Simulation summary

| crystal | symmetry | case | method | remark | result | expt. |
|---|---|---|---|---|---|---|
| cubic MgCe | Pm-3m, #221 | - | BEEF-vdW | doubtful | spin polarisation near the Fermi level 70.20 %; largest spin moment on one atom 0.828 μB | ordered moment = 1.85 μB (CsCl type, for Ce, 4.2 K) |
| tetragonal Ca₄Bi₂O | I4/mmm, #139 | substitutional S on the O site (S_O), on 1 of 5 sublattice sites | r2SCAN+D3(BJ)-ATM | - | substitution energy 2.2 eV | - |
| monoclinic Cd₆Zn₄Se₂Te₅S₃ | Pm, #6 | - | MACE-MPA-0 (machine-learned potential) | - | transverse speed of sound in a polycrystal 1.752 km/s; elastic Debye temperature 189.7 K | - |
| orthorhombic ScGe (scandium monogermanide) | Pnma, #62 | (001) surface plane, 10.8 Å thick layer | PBEsol | - | surface energy 1.8 J/m2 | - |
| ordered SnS₁.₅Te₀.₅ | - | substitutional Sb on the S site (Sb_S) (site 2 of 3) in a sheet, on 1 of 18 sublattice sites | HSE06 | doubtful: it includes the strain energy of another functional's geometry | substitution energy 1.7 eV | - |
| Ir | C2/m | neutral Ir vacancy (site 2 of 2), 27-atom cell | r²SCAN | - | mean outward shift of the defect site's first shell of neighbours -0.030 Å; largest shift of a host atom 0.053 Å | - |
| cubic Ca₈Rh | Fm-3m, #225 | (111) surface plane, 12.7 Å thick layer | HISS | doubtful | density of states within about 0.2 eV of the Fermi level 0.752 states/eV per atom | - |
| ordered In₀.₅Ga₀.₅Cl₃ | - | two-dimensional structure | HSE06 | doubtful: the cell and its end members may not have kept one structure | energy of mixing from InCl3 and GaCl3 as such sheets 4.546 meV/atom | - |
| orthorhombic Y₄As₃Te | Pmmm, #47 | neutral vacant Y site (Vac_Y) (site 2 of 3), 32-atom simulation cell, with respect to the elemental phases | r²SCAN | - | formation energy 3.6 eV | - |
| delafossite copper aluminum dioxide | R-3m, #166 | substitutional Pb on the Cu site (Pb_Cu), 6.25% Pb substitution | HSE06 | - | calculated widest gap near the Fermi level 1.768 eV; calculated gap between filled and empty levels 0.000 eV; net spin moment of the cell 1 μB; largest spin moment on one atom 0.079 μB | - |
| CdZnSSe | Pmn21 | (100) surface, 4.0 Å film | HISS | doubtful: it includes the strain energy of another functional's geometry | surface energy 0.3 J/m2 | - |
| BaSr2AlO | Pmmm | neutral O vacancy, 30-atom cell | HSE06 | - | density of states within about 0.4 eV of the Fermi level 0.653 states/eV per atom | - |
| Sc3ZnN | Cmcm | - | MACE-MPA-0 (machine-learned potential) | - | formation energy -0.9 eV/atom | - |
| rhombohedral Bi₂AsTe | R-3m, #166 | neutral As on the Bi site (As_Bi), cell size N_atoms = 32 | LDA | - | density of states within about 0.4 eV of the Fermi level 0.502 states/eV per atom | - |
| cubic PdAgZn₂ | Fm-3m, #225 | - | SOGGA | - | density of states within about 0.4 eV of the Fermi level 0.317 states/eV per atom | - |
| monoclinic Zr₂TaSnSe₈ | Pm, #6 | - | rVV10 | - | lowest optical phonon at the zone centre (negative if imaginary) -80.65 cm⁻¹ | - |
| hexagonal gallium monotelluride | - | substitutional Fe on the Te site (Fe_Te), on 1 of 16 sublattice sites | r2SCAN+rVV10 | doubtful: it includes the strain energy of another functional's geometry | substitution energy 3.9 eV | - |
| rhombohedral Al₄HfZr₂C₆ | R3m, #160 | neutral vacant C site (Vac_C) (site 1 of 6), 52-atom simulation cell, with respect to the elemental phases | r2SCAN+SOC | doubtful: it includes the strain energy of another functional's geometry | formation energy 0.6 eV | - |
| orthorhombic Al₇P₆As | Imm2, #44 | substitutional Si on the Al site (Si_Al) (site 1 of 4), on 1 of 14 sublattice sites | PET-OMat-S (machine-learned potential) | - | substitution energy 1.3 eV | - |
| CaLa3Ti4O12 | Pm | neutral O vacancy (site 1 of 8), 40-atom cell, from the pure elements | r²SCAN | - | formation energy 6.6 eV | - |
| cubic Co₂AlGe | Fm-3m, #225 | substitutional Si on the Al site (Si_Al), on 1 of 8 sublattice sites | BLYP | - | density of states within about 0.4 eV of the Fermi level 0.485 states/eV per atom; spin polarisation near the Fermi level 7.91 %; net spin moment of the cell 10.22 μB; largest spin moment on one atom 0.678 μB | - |
| monoclinic Ca₂NiSn₂ | C2/m, #12 | substitutional Al on the Sn site (Al_Sn) (9-fold site), on 1 of 12 sublattice sites | r2SCAN+rVV10 | - | substitution energy 1.1 eV | - |
| orthorhombic SrPbGeSe₄ | Ama2, #40 | - | PBEsol | doubtful | hole mass (harmonic mean over directions) 0.814 m_e | - |
| monoclinic Al₃NAsSb | Cm, #8 | neutral vacant N site (Vac_N) (site 1 of 2), cell size N_atoms = 36 | vdW-DF2 | - | density of states within about 0.4 eV of the Fermi level 0.182 states/eV per atom | - |